DFT results

formula	space group	functional	remark	E_f [eV per atom]
Co2Pt2Ni	Imm2	PET-OMat-S (machine-learned potential)	-	0.0
CoNbO3	R-3	rMS-RPBEl	not the ground state; doubtful: it includes the strain energy of another functional's geometry	-1.7